Within GGA-PBEsol, tin(IV) oxide (Ama2, #40) is found to have an absorption edge at α = 10 μm⁻¹ of 2.913 eV, a reflectance R at λ = 589 nm of 10.79 %, a RI at 589 nm of 1.978, a 589 nm extinction coefficient of 0.000 and a RI at 193 nm of 1.648. In the lab, SnO2 (rutile, P42/mnm) shows a refractive index of 2 (approximate).
Within GGA-PBEsol, inverse perovskite Sr$_3$GeO (Pnma, #62) (pressure: 2 GPa) (remark: doubtful) is found to have an absorption edge at α = 10 μm⁻¹ of 0.638 eV.